Computed values

orthorhombic Nb2MoMn (Pmma, No. 51) was studied in r²SCAN, where its largest spin magnetic moment in an atom-centered sphere equals 2.57 μB. orthorhombic ZrTa5 (Cmmm, No. 65) was studied in r²SCAN, where its ΔEf equals 0.09 eV atom⁻¹. Within r²SCAN, tetragonal Mg2RhPd (P4/mmm, No. 123) is found to have a 400–700 nm absorption cross section per volume of a sphere in water in the small-particle limit of 23 μm²/μm³ and a 700–1350 nm absorption cross section per volume of a sphere in water in the small-particle limit of 5.3 μm²/μm³. monoclinic TaOIBrCl (C2/m, No. 12) was studied in HSE06, where its calculated Eg (direct) equals 2.34 eV, its calculated fundamental gap including spin–orbit effects equals 2.26 eV and its calculated smallest direct gap including spin–orbit coupling (SOC) equals 2.26 eV. Within r²SCAN+U, trigonal CoPtF6 (P-31c, No. 163) is found to have a ΔEf of -1.87 eV atom⁻¹. orthorhombic FrAg4Cl7 (Immm, No. 71) was studied in r²SCAN+rVV10, where its average Bader charge of Fr equals 0.90 e, its average Bader charge of Ag equals 0.74 e and its average Bader charge of Cl equals -0.55 e. Within r²SCAN, CaAg3In2 (C2/m) is found to have a V/N of 22.0 Å^3/atom. tetragonal TiNF (P4/nmm, No. 129) was studied in r²SCAN, where its energy offset between the first and second valence bands equals 1.87 eV. tetragonal Ba2SrSbN (P4/mmm, No. 123) was studied in r²SCAN+rVV10, where its unsigned quadrupole coupling constant (QCC) of Sr equals 160 MHz, its highest nuclear quadrupole resonance frequency of strontium equals 26.7 MHz, its EFG tensor eigenvalue Vzz for Sb equals -8.16 ×10²¹ V/m², its asymmetry parameter η of the Sb EFG tensor equals 0.00, its unsigned quadrupole coupling constant (QCC) of Sb equals 107 MHz and its highest nuclear quadrupole resonance frequency of antimony equals 32.1 MHz. Within r²SCAN, trigonal Ba3EuTa2O9 (P-3m1, No. 164) is found to have a saturation magnetization of 0.36 T and a spin polarization at EF of 95 %. Within r²SCAN+rVV10, Y3Te4 (Pbam) is found to have a real permittivity ε′ at 633 nm of 7.5 and an imaginary part of the dielectric constant at a wavelength of 633 nm of 1.3. orthorhombic YSc3 (Pmmn, No. 59) was studied in r²SCAN, where its Y local moment equals 0.31 μB. Within r²SCAN+rVV10, rhombohedral SrNpBr6 (R-3, No. 148) is found to have a minimum Np–Br interatomic distance of 2.76 Å and a minimum Sr–Br interatomic distance of 3.05 Å. Within r²SCAN+rVV10, monoclinic Na2Au2ThTe4 (C2/m, No. 12) is found to have a minimum Au–Te interatomic distance of 2.75 Å, a minimum Th–Te interatomic distance of 3.14 Å and a minimum Na–Te interatomic distance of 3.17 Å. orthorhombic Y5Ni2In4 (Pbam, No. 55) was studied in r²SCAN, where its In 5p orbital occupancy per atom equals 2.3 and its indium 5p band centre (filled states only, Fermi level at zero) equals -2.15 eV. Within r²SCAN, orthorhombic VRhIrZn (Pmm2, No. 25) is found to have a total DOS at the Fermi energy calculated with SOC of 0.48 per eV per atom and an E_coh (SOC) of 4.91 eV atom⁻¹. orthorhombic W3CoB4 (Pmm2, No. 25) was studied in r²SCAN, where its bulk elastic modulus equals 342 GPa. Within r²SCAN, rhombohedral Sr2Mg12Ag5 (R-3m, No. 166) is found to have an imaginary dielectric function ε2 (interband only) at 0.5 eV of 149, an imaginary dielectric function ε2 (interband only) at 0.75 eV of 83, an imaginary dielectric function ε2 (interband only) at 1 eV of 40, an imaginary dielectric function ε2 (interband only) at 1.25 eV of 23, an imaginary dielectric function ε2 (interband only) at 1.5 eV of 13 and an imaginary dielectric function ε2 (interband only) at 2 eV of 12. tetragonal V4CrNi (P4/mmm, No. 123) was studied in r²SCAN, where its net spin moment equals 0.00 Bohr magnetons per atom. triclinic SrAg2NpCl8 (P-1, No. 2) was studied in HSE06, where its calculated Eg (direct) equals 2.44 eV. Ca2ScPuO6 (P21/c) was studied in HSE06, where its calculated band gap equals 3.12 eV. monoclinic ZrTe5 (Cm, No. 8) was studied in r²SCAN+rVV10, where its G-modulus equals 14.2 GPa, its modulus of elasticity equals 35.2 GPa, its Poisson ratio equals 0.24, its density equals 6.17 g/cm³, its bulk modulus of elasticity equals 19.6 GPa and its universal anisotropy index A^U equals 3.1. Experimentally, ZrTe5 (Cmcm) has a density of 6.102 g/cm³ (X-ray lattice constants). Experimentally, ZrTe5 (orthorhombic, Cmcm) has a Young's modulus of 110 GPa (single crystal, 298 K, approximate value, flexural mode, vibrating reed). Within r²SCAN+U, FeSn2F6 (P21/c) is found to have an EFG tensor eigenvalue Vzz for Fe of 18.9 ×10²¹ V/m², an asymmetry parameter η of the Fe EFG tensor of 0.10, an EFG tensor eigenvalue Vzz for Sn of -23.6 ×10²¹ V/m² and an asymmetry parameter η of the Sn EFG tensor of 0.09. Within r²SCAN, monoclinic Sr2N2S (C2/c, No. 15) is found to have a G-modulus of 32.4 GPa, a modulus of elasticity of 81.2 GPa, a Poisson ratio of 0.25, a density of 3.79 g/cm³, a bulk modulus of elasticity of 54.7 GPa and a universal anisotropy index A^U of 0.80. monoclinic Ba3Ti4Nb4O21 (C2/c, No. 15) was studied in HSE06, where its calculated Eg (direct) equals 3.55 eV and its calculated fundamental gap including spin–orbit effects equals 3.55 eV. trigonal KLiTeI6 (P312, No. 149) was studied in r²SCAN+rVV10, where its calculated Eg (direct) equals 2.06 eV and its calculated fundamental gap including spin–orbit effects equals 1.64 eV. Within r²SCAN+rVV10, RbLaIn2Cl6 (R3) is found to have an energy offset between the first and second valence bands of 0.22 eV. monoclinic CsRbAgBi (P2_1/m, No. 11) was studied in r²SCAN+rVV10, where its Bi 6s orbital occupancy per atom equals 1.8, its occupied Bi 6s band center relative to the valence band maximum equals -9.66 eV, its Bi 6p orbital occupancy per atom equals 4.5 and its occupied Bi 6p band center relative to the valence band maximum equals -0.78 eV. Within r²SCAN, orthorhombic MgIrZn (Imma, No. 74) is found to have a total DOS at the Fermi energy calculated with SOC of 0.55 per eV per atom and an E_coh (SOC) of 3.57 eV atom⁻¹. Within r²SCAN, monoclinic Ag3OsI2F6 (C2/m, No. 12) is found to have an average on-site plus induced spin moment μs per Os of 3 μB. trigonal NaInF4 (P3_1, No. 144) was studied in r²SCAN, where its ΔEf equals -2.90 eV atom⁻¹. tetragonal Sc2ZnGe2 (P4/mbm, No. 127) was studied in r²SCAN, where its imaginary dielectric function ε2 (interband only) at 0.5 eV equals 35, its imaginary dielectric function ε2 (interband only) at 0.75 eV equals 29, its imaginary dielectric function ε2 (interband only) at 1 eV equals 27, its imaginary dielectric function ε2 (interband only) at 1.25 eV equals 21, its imaginary dielectric function ε2 (interband only) at 1.5 eV equals 18 and its imaginary dielectric function ε2 (interband only) at 2 eV equals 18.